First-principles data

According to r²SCAN+U, Hg2Ni3F12 (R-3, no. 148) has a net moment of 0.00 μB/atom. At the DFT-PBE level, WOs8Pd (Amm2, no. 38) shows a net moment of 0.00 μB/atom. According to DFT (r2SCAN), BaNiC2 (P4/nmm) has a net moment of 0.00 μB/atom. According to r²SCAN+rVV10, TlAg5Se3 (P4/mbm) has a net moment of 0.00 μB/atom. According to DFT (r2SCAN), Mn2NiPt (Pmmm, no. 47) has a net moment of 0.00 μB/atom. According to DFT (r2SCAN), Tl6TaVS8 (P-43m, no. 215) has a net moment of 0.00 μB/atom. According to DFT (r2SCAN), Rb2O (P-62m, no. 189) has a net moment of 0.00 μB/atom. According to DFT (r2SCAN), TiNbB4 (P6/mmm, no. 191) has a net moment of 0.00 μB/atom. At the r²SCAN+rVV10 level, CsRbO (C2/m, no. 12) shows a net moment of 0.00 μB/atom. According to DFT (r2SCAN), CdSn2 (P6/mmm) has a net moment of 0.00 μB/atom. At the DFT (r2SCAN) level, Si2O3Cl2 (I2_13, no. 199) shows a net moment of 0.00 μB/atom. At the DFT (r2SCAN) level, LiAg2F6 (C2/c) shows a net moment of 0.00 μB/atom. According to DFT (r2SCAN), LiCo2Se2 (P-4m2) (remark: the magnetic order is undecided) has a net moment of 0.00 μB/atom. According to DFT (r2SCAN), K5Ni2O6 (C2/m, no. 12) (remark: the magnetic order is undecided) has a net moment of 0.23 μB/atom. According to DFT (r2SCAN), KBa2Mn2Bi5 (Ama2, no. 40) has a net moment of 0.00 μB/atom. According to r²SCAN+rVV10, LaVOSe2 (C2/m, no. 12) has a net moment of 0.00 μB/atom. According to DFT (r2SCAN), CuAl2Si4O12 (C2) (remark: the magnetic order is undecided) has a net moment of 0.00 μB/atom. At the DFT-PBEsol level, Li5Hg2As3Se12 (I-4) shows a net moment of 0.00 μB/atom. According to DFT (r2SCAN), WReAl2 (Pmma, no. 51) has a net moment of 0.00 μB/atom. According to DFT (r2SCAN), NaCuO2 (R-3m, no. 166) has a net moment of 0.00 μB/atom. According to DFT (r2SCAN), post-perovskite MgGeO3 (Cmcm, no. 63) has a net moment of 0.00 μB/atom. According to r²SCAN+D4, LaWN3 (R3c) has a net moment of 0.00 μB/atom. At the r²SCANh level, Ra2AcSbO6 (I4/m, no. 87) shows a net moment of 0.00 μB/atom. At the r²SCAN+rVV10 level, GaAlF4 (P4/mbm, no. 127) shows a net moment of 0.00 μB/atom.